Computed values

According to RPBE on r2SCAN geometries, the recoil ejection of SiF2 from the surface of H-capped Si0.5Ge0.5(100)-(2×1) surface (one H per dimer atom) in which 4.9 H per nm² have been exchanged for F (entire SiF2 fragment knocked perpendicularly away from the surface, initially held by 2 Si–Si bonds with its Si atom 3.01 Å lower than the highest atom, lateral cell area 1.22 nm², 0 K) (remark: not checked against measurements) has a frozen-atom removal energy (to take neutral SiF2 far away with every atom frozen) of 2.87 eV.
According to DD-PBE0 on HSE06 geometries, the Hf–Zn complex (Hf_Al–Zn_Al) in wurtzite aluminum nitride (charge -1, spin 1/2, about Cs symmetry, nucleus: N with 3 Al at 1.87 to 1.89 Å and 1 Hf at 2.13 Å, 2.13 Å from the atom with the most spin) has a quadrupole coupling eQVzz/h of ¹⁴N of 0.59 MHz and a net spin on the atom (in its Voronoi cell) of 0.052 electrons.
According to r2SCAN, diffusion of the pair of substitutional Co and a vacancy on Si sites along the (114)[1-10] symmetric tilt grain boundary in C11b WSi2 (remark: not checked against measurements) has a segregation energy from the same defect in bulk WSi2 (negative if bound) of -4.26 eV.
According to r2SCAN+rVV10, the band of the O-H stretch of hydrogen-bonded OH bonded to Ga and In (one mode per cell) at the reacting site before the step O-H* + O-MoO2Cl* → (O)2MoO2* + HCl (earlier: MoO2Cl2 binds at O-H and loses Cl as HCl) on amorphous InGaZnO4 with 6.9 OH per nm² (1.2 nm² cell) (remark: one small patch, and a learned potential made the glass) has a mean length of the stretching bonds of 0.983 Å, a Cartesian force constant between the bond's two atoms (along the bond) of 39.7 eV/Å² and a hydrogen-bond length from H to O of 1.75 Å.